rhombohedral RhTe6Cl3 in R-3c, neutral Cl interstitial, 40-site supercell by DFT (LDA) => theoretical widest gap near the Fermi level 0.917 eV, theoretical gap between filled and empty levels 0.000 eV
monoclinic RbNaZnS2 in C2/c, substitutional Cu impurity at the Zn site, substituted fraction x = 1/6 by DSH (remark: doubtful) => theoretical widest gap near the Fermi level 4.471 eV
Ba2TlNbO6 in R-3, Rb substituting for Ba, 1 in 8 by hybrid DFT (HSE06) => theoretical widest gap near the Fermi level 3.273 eV, theoretical gap between filled and empty levels 0.000 eV, largest spin moment on one atom 0.084 μB
rhombohedral Sr3CaIrO6 in R-3c, substitutional S impurity at the O site, substituted fraction x = 1/24 by HISS (remark: doubtful) => theoretical widest gap near the Fermi level 2.221 eV
Mg4SnSiO8 in P3m1 by DD-PBE0 => theoretical widest gap near the Fermi level 6.367 eV, theoretical gap between filled and empty levels 6.367 eV
BeHgGeSe4 in I-4 by vdW-DF2 => theoretical widest gap near the Fermi level 0.780 eV, theoretical gap between filled and empty levels 0.780 eV
cubic KHgTlTe in F-43m, substitutional As impurity at the Te site, substituted fraction x = 1/8 by r2SCANh (remark: doubtful: the k-mesh, or the interpolation on it, may be too coarse) => theoretical widest gap near the Fermi level 0.879 eV
ordered HfS1.5Se0.5, substitutional Te impurity at the Se site in a sheet, substituted fraction x = 1/6 by HSE03 => theoretical widest gap near the Fermi level 1.338 eV, theoretical gap between filled and empty levels 1.338 eV